Within vdW-DF-C09, ordered Sn0.5Ge0.5Se2 (space group No. 164) (remark: doubtful) is found to have a DOS near EF (about ±0.2 eV) of 0.202 states/eV per atom.
Ni3Sn2Bi2 (space group No. 12) was studied in DFT (PBEsol), where its DOS near EF (about ±0.2 eV) equals 0.455 states/eV per atom.